PBE0-D3(BJ) on r²SCAN+rVV10 geometries run on amorphous SiOCN with 11% H (modelled as Si40O40N18C10H14), reaction Si-O + HBr → Si-Br + H-O of one molecule with one Si-O bond, at one 1.64 Å bond picked as typical, with the attacked Si bonded to 2 O and 2 C, and the leaving O to 2 Si at an angle of 120° to the bond (remark: the glass is a bond-switching model) finished: calculated gap of the cell at Γ (before the molecule comes) = 6.04 eV, calculated gap of the cell at Γ (with the molecule beside it, before it reacts) = 5.99 eV, calculated gap of the cell at Γ (in the product) = 6.22 eV
PBE0-D3(BJ) on r²SCAN+rVV10 geometries run on Hf2Si2O5N2 with an amorphous structure, reaction Hf-O + HCl → Hf-Cl + H-O of one molecule with one Hf-O bond, at one Hf–O–Hf linkage of 147°, 1.96 Å breaking bond selected for a low-energy final state, target Hf bonded to 6 O, leaving O to 2 Hf (remark: a learned potential made the glass; the molecule splits at another bond first; the attacked bond doesn't fully break) finished: calculated gap of the cell at Γ (in the product) = 4.96 eV
PBE0-D3(BJ) on r²SCAN+rVV10 geometries run on boron-doped amorphous silica (4 B per 15 Si, Si30B8O72 supercell), reaction B-O + HCl → B-Cl + H-O of one molecule with one B-O bond, one representative 1.36 Å B–O bond in a 149° B–O–Si linkage, with 3 O ligands on the attacked B and 1 B and 1 Si on the leaving O (remark: the glass is a bond-switching model) finished: calculated gap of the cell at Γ (before the molecule comes) = 8.25 eV, calculated gap of the cell at Γ (with the molecule beside it, before it reacts) = 7.87 eV
PBE0-D3(BJ) on r²SCAN+rVV10 geometries run on Si4O5N2 with an amorphous structure, reaction Si-N + HCl → Si-Cl + H-N of one molecule with one Si-N bond, one site selected as typical, initial bond length 1.71 Å, attacked Si linked to 1 O and 3 N, leaving-group N to 3 Si at 113° and 119° to the bond being broken (remark: a learned potential made the glass) finished: calculated gap of the cell at Γ (before the molecule comes) = 6.73 eV, calculated gap of the cell at Γ (with the molecule beside it, before it reacts) = 6.71 eV
PBE0-D3(BJ) on r²SCAN+rVV10 geometries run on amorphous TiO2, reaction Ti-O + HBr → Ti-Br + H-O of one molecule with one Ti-O bond, at one 1.92 Å bond picked for a low transition state, with the attacked Ti bonded to 5 O, and the leaving O to 3 Ti at angles of 101° and 131° to the bond (remark: a learned potential made the glass; the molecule falls apart with no barrier; the attacked bond doesn't fully break) finished: calculated gap of the cell at Γ (in the product) = 4.20 eV
r²SCAN+rVV10 run on Si-rich hydrogenated amorphous silicon nitride (a-SiN:H, 13 at.% H, Si52N56H16 supercell), reaction Si-H + HCl → Si-Cl + H2 of one molecule with one Si-H bond, attacked site SiH_1N_2Si_1, representative 1.48 Å bond, leaving H bound to 1 Si (remark: the glass is a bond-switching model) finished: calculated gap of the cell at Γ (before the molecule comes) = 2.65 eV, calculated gap of the cell at Γ (with the molecule beside it, before it reacts) = 2.71 eV, calculated gap of the cell at Γ (in the product) = 2.66 eV
PBE0-D3(BJ) on r²SCAN+rVV10 geometries run on Zn2SiO4 with an amorphous structure, reaction Zn-O + HCl → Zn-Cl + H-O of one molecule with one Zn-O bond, single representative site, r(Zn–O) = 2 Å, 5 O on the attacked Zn, 4 Zn on the leaving O, angles to the bond 87°/119°/126° (remark: a learned potential made the glass) finished: calculated gap of the cell at Γ (before the molecule comes) = 4.85 eV
PBE0-D3(BJ) on r²SCAN+rVV10 geometries run on amorphous Ta2O5, reaction Ta-O + HCl → Ta-Cl + H-O of one molecule with one Ta-O bond, at one 1.89 Å bond picked for a low transition state, with the attacked Ta bonded to 5 O, and the leaving O to 2 Ta at an angle of 160° to the bond (remark: a learned potential made the glass; the attacked bond doesn't fully break; a higher saddle may lie on the way) finished: calculated gap of the cell at Γ (at the transition state) = 5.24 eV